DFT results

Q: What does G0W0 from r2SCAN give for Sc3BO6 (Cmc2_1, #36)?
A: The computed E_g,dir − E_g (G0W0, no excitonic effects) is 0.01 eV.

Task: estimate the G0W0 from r2SCAN result for SnB4S7 (Pmn2_1, #31).
Answer: computed E_g,dir − E_g (G0W0, no excitonic effects) 0.24 eV

Q: What does G0W0 from r2SCAN give for Tl2TiO3 (Pnma, #62)?
A: The computed E_g,dir − E_g (G0W0, no excitonic effects) is 0.00 eV.

Q: What does G0W0 from r2SCAN give for TeSO5 (P-1, #2)?
A: The computed E_g,dir − E_g (G0W0, no excitonic effects) is 0.02 eV.